With LDA, we obtain for a neutral Y vacancy in monoclinic Y2AlSi2 (space group C2/m) (biaxially strained by +1.5% in the (001) plane, cell of 35 atoms) an electronic density of states near the Fermi level (within about 0.4 eV) of 0.503 states/eV per atom.
Calculations on dhcp Al (space group P63/mmc) with r²SCAN yield an electronic density of states near the Fermi level (within about 0.4 eV) of 0.338 states/eV per atom.
Calculations on Bi substituting for Te (site 2 of 3) in Pd5NiTe6 (space group P-3m1) (16.7% Bi) with SCAN yield an electronic density of states near the Fermi level (within about 0.4 eV) of 0.519 states/eV per atom.
Calculations on a neutral Si vacancy (next to 5 Si and 5 W) in orthorhombic W3Ge2Si4 (space group Fmm2) (27-atom simulation cell) with PBE yield an electronic density of states near the Fermi level (within about 0.4 eV) of 0.333 states/eV per atom.
With optB88-vdW, we obtain for substitutional As on the Ge site in tetragonal SrPd2Ge2 (space group I4/mmm) (25% As-doped) an electronic density of states near the Fermi level (within about 0.4 eV) of 0.533 states/eV per atom.
Calculations on IrTe2 (space group P-3m1) with PBE+D3(BJ) yield an electronic density of states near the Fermi level (within about 0.4 eV) of 0.526 states/eV per atom.
Calculations on a neutral Sb antisite on the Al site in rhombohedral ordered In0.5Al0.5As0.5Sb0.5 (space group R3m) (28-atom simulation cell) with PBEsol yield an electronic density of states near the Fermi level (within about 0.4 eV) of 0.425 states/eV per atom.
With rev-vdW-DF2, we obtain for monoclinic ordered TiGe0.5Si1.5 (space group P2/c) an electronic density of states near the Fermi level (within about 0.4 eV) of 0.355 states/eV per atom.
With r2SCAN+D3(BJ), we obtain for a neutral S-on-Ti antisite in 1T-TiS2 (space group P-3m1) (27-atom cell) (remark: doubtful: the average over energy may be far from the value at the Fermi level itself, and can even change the other way) an electronic density of states near the Fermi level (within about 0.4 eV) of 0.097 states/eV per atom.
With LDA+SOC, we obtain for ZrTi3Nb2N6 (space group P4/mmm) an electronic density of states near the Fermi level (within about 0.4 eV) of 0.443 states/eV per atom.
With PBEsol, we obtain for substitutional Pd on the Ni site in trigonal CoPtNi (space group P3m1) (11.1% Pd-doped) an electronic density of states near the Fermi level (within about 0.4 eV) of 1.173 states/eV per atom, a degree of spin polarisation around EF of -63.79 %, a total magnetization of the cell of 24.23 Bohr magnetons and a maximum local spin moment of 1.841 Bohr magnetons.
With PBEsol, we obtain for TaWN2 (space group P3m1) an electronic density of states near the Fermi level (within about 0.4 eV) of 0.628 states/eV per atom.
With PBEsol, we obtain for tetragonal ZrVS8 (space group P422) an electronic density of states near the Fermi level (within about 0.4 eV) of 0.292 states/eV per atom.
Calculations on substitutional W on the Ti site in cubic TiC (1-in-16 replacement) with LDA yield an electronic density of states near the Fermi level (within about 0.4 eV) of 0.217 states/eV per atom.
Calculations on substitutional Pd on the Ir site in double perovskite Ba2CaIrO6 (1-in-4 replacement) with PBE (remark: not the ground state; doubtful) yield an electronic density of states near the Fermi level (within about 0.4 eV) of 0.416 states/eV per atom, a total magnetization of the cell of 6.915 Bohr magnetons and a maximum local spin moment of 1.159 Bohr magnetons.
Calculations on a neutral H interstitial in NbTi3Si3Ge (space group Pm) (32-atom cell) with r²SCAN yield an electronic density of states near the Fermi level (within about 0.4 eV) of 0.487 states/eV per atom.